Calculated properties

We ran GGA-PBEsol on the (100) orthorhombic Ca2AgIn surface in Pmma (10.5 Å thick) and found that its mean nearest-neighbor separation is 3.125 Å, its geometric slab thickness excluding atomic radii is 8.354 Å and its smallest interatomic separation is 2.988 Å.